Computed values

According to ωB97M-V//ωB97X-D3(BJ), the gas-phase unimolecular decomposition of the SiF2I2 cation to SiFI2 + F⁺ (remark: not checked against measurements) has a ΔE_diss(0 K) of 14.08 eV.
At the ωB97M-V//ωB97X-D3(BJ) level, AlHCl⁻(g) → AlCl⁻(g) + H(g) (remark: not checked against measurements) shows a ΔE_diss(0 K) of 2.98 eV.
At the ωB97M-V//ωB97X-D3(BJ) level, the gas-phase dissociation Al(NH3)⁺ → Al⁺ + NH3 (remark: not checked against measurements) shows a ΔE_diss(0 K) of 1.40 eV.
At the ωB97M-V//ωB97X-D3(BJ) level, the gas-phase unimolecular decomposition of the RhBr3 cation to RhBr2 + Br⁺ (remark: not checked against measurements; a ground state's spin is unsure; the ion may have a lower form) shows a ΔE_diss(0 K) of 3.54 eV.
According to ωB97M-V//ωB97X-D3(BJ), Si(OH)3⁺ → OH⁺ + Si(OH)2 (gas phase) (remark: not checked against measurements) has a ΔE_diss(0 K) of 9.60 eV.
At the ωB97M-V//ωB97X-D3(BJ) level, the gas-phase dissociation Mo(C4H6)(CO)3⁻ → Mo(CO)3⁻ + 1,3-C4H6 (ligand: butadiene) (remark: not checked against measurements) shows a ΔE_diss(0 K) of 2.85 eV.
According to ωB97M-V//ωB97X-D3(BJ), the gas-phase dissociation SnMe3(CF3)⁻ → SnMe3 + CF3⁻ (remark: not checked against measurements; the ion is at best metastable; a dipole-bound anion wouldn't show in this basis) has a ΔE_diss(0 K) of 1.19 eV.
At the ωB97M-V//ωB97X-D3(BJ) level, the gas-phase dissociation AlCl3(py)⁺ → AlCl3 + pyridine⁺ (py: pyridine) (remark: not checked against measurements) shows a ΔE_diss(0 K) of 1.08 eV.
At the ωB97M-V//ωB97X-D3(BJ) level, the gas-phase dissociation AlMe2(SiH3)⁻ → AlMe(SiH3) + CH3⁻ (remark: not checked against measurements) shows a ΔE_diss(0 K) of 3.83 eV.
According to ωB97M-V//ωB97X-D3(BJ), the gas-phase dissociation Al(nBu)Cl2⁻ → AlCl2 + nBu⁻ (remark: not checked against measurements) has a ΔE_diss(0 K) of 4.23 eV.
At the ωB97M-V//ωB97X-D3(BJ) level, anion dissociation (SnFI2⁻ → SnI2 + F⁻, gas phase) (remark: not checked against measurements) shows a ΔE_diss(0 K) of 3.81 eV.
At the ωB97M-V//ωB97X-D3(BJ) level, the gas-phase dissociation BH2(iPr)⁺ → BH2⁺ + iPr (remark: not checked against measurements) shows a ΔE_diss(0 K) of 2.88 eV.
At the ωB97M-V//ωB97X-D3(BJ) level, the gas-phase dissociation AlMe3(PH3)⁻ → AlMe2(PH3)⁻ + CH3 (remark: not checked against measurements; the ion is at best metastable; a dipole-bound anion wouldn't show in this basis) shows a ΔE_diss(0 K) of 2.77 eV.
According to ωB97M-V//ωB97X-D3(BJ), the gas-phase dissociation TaCl4(OtBu)⁻ → TaCl4 + OtBu⁻ (remark: not checked against measurements) has a ΔE_diss(0 K) of 4.61 eV.
According to ωB97M-V//ωB97X-D3(BJ), the gas-phase unimolecular decomposition of the RhCl2(OH) cation to RhCl(OH) + Cl⁺ (remark: not checked against measurements) has a ΔE_diss(0 K) of 5.28 eV.
At the ωB97M-V//ωB97X-D3(BJ) level, the gas-phase dissociation MoF5(OH)⁺ → MoF5⁺ + OH (remark: not checked against measurements) shows a ΔE_diss(0 K) of 1.13 eV.
At the ωB97M-V//ωB97X-D3(BJ) level, HfCl(OH)3⁺ → OH⁺ + HfCl(OH)2 (gas phase) (remark: not checked against measurements) shows a ΔE_diss(0 K) of 8.07 eV.
At the ωB97M-V//ωB97X-D3(BJ) level, anion dissociation (CoCl2Br⁻ → CoClBr + Cl⁻, gas phase) (remark: not checked against measurements) shows a ΔE_diss(0 K) of 2.68 eV.
According to ωB97M-V//ωB97X-D3(BJ), the gas-phase dissociation TaCl4(NEt2)⁻ → TaCl4 + NEt2⁻ (remark: not checked against measurements) has a ΔE_diss(0 K) of 4.66 eV.
According to ωB97M-V//ωB97X-D3(BJ), the gas-phase dissociation SiMe2(nBu)⁻ → SiMe2 + nBu⁻ (remark: not checked against measurements) has a ΔE_diss(0 K) of 3.46 eV.
At the ωB97M-V//ωB97X-D3(BJ) level, the gas-phase dissociation InCl3(PH3)⁻ (in loosely held pieces) → InCl3⁻ + PH3 (remark: not checked against measurements) shows a ΔE_diss(0 K) of 0.13 eV.
At the ωB97M-V//ωB97X-D3(BJ) level, SbH2I⁻(g) → SbHI⁻(g) + H(g) (remark: not checked against measurements) shows a ΔE_diss(0 K) of 2.20 eV.
According to ωB97M-V//ωB97X-D3(BJ), the gas-phase dissociation ZnCpEt⁺ (rearranged) → ZnEt⁺ + Cp (remark: not checked against measurements) has a ΔE_diss(0 K) of 1.90 eV.
At the ωB97M-V//ωB97X-D3(BJ) level, the gas-phase unimolecular decomposition of the AlFI2 cation to AlI2 + F⁺ (remark: not checked against measurements) shows a ΔE_diss(0 K) of 14.13 eV.
According to ωB97M-V//ωB97X-D3(BJ), the SnH2F⁺ + F dissociation pathway of isolated SnH2F2⁺ (remark: not checked against measurements) has a ΔE_diss(0 K) of 1.32 eV.
At the ωB97M-V//ωB97X-D3(BJ) level, the gas-phase dissociation MoCpH(CO)⁺ → MoH(CO) + Cp⁺ (remark: not checked against measurements) shows a ΔE_diss(0 K) of 5.62 eV.
According to ωB97M-V//ωB97X-D3(BJ), the gas-phase dissociation TiCl3(acac)⁺ → TiCl3 + acac⁺ (rearranged) (acac: acetylacetonato) (remark: not checked against measurements) has a ΔE_diss(0 K) of 2.84 eV.
At the ωB97M-V//ωB97X-D3(BJ) level, the gas-phase dissociation (SiMeCl2)2⁻ → CH3SiCl2SiCl2CH2⁻ + H (parent molecule: 1,1,2,2-tetrachloro-1,2-dimethyldisilane) (remark: not checked against measurements) shows a ΔE_diss(0 K) of 2.57 eV.
At the ωB97M-V//ωB97X-D3(BJ) level, SiF2(NCO)⁻(g) → SiF(NCO)⁻(g) + F(g) (remark: not checked against measurements) shows a ΔE_diss(0 K) of 6.47 eV.
At the ωB97M-V//ωB97X-D3(BJ) level, the gas-phase dissociation TaF5(py)⁻ → TaF5⁻ + pyridine (py: pyridine) (remark: not checked against measurements) shows a ΔE_diss(0 K) of 1.55 eV.
At the ωB97M-V//ωB97X-D3(BJ) level, the Mg(NH2)⁺ + I dissociation pathway of isolated MgI(NH2)⁺ (remark: not checked against measurements) shows a ΔE_diss(0 K) of 1.68 eV.
At the ωB97M-V//ωB97X-D3(BJ) level, the gas-phase dissociation MoCl2(NCMe)⁺ (rearranged) → MoCl2 + MeCN⁺ (NCMe: acetonitrile) (remark: not checked against measurements; unsure, as CCSD(T) disagrees) shows a ΔE_diss(0 K) of 6.05 eV.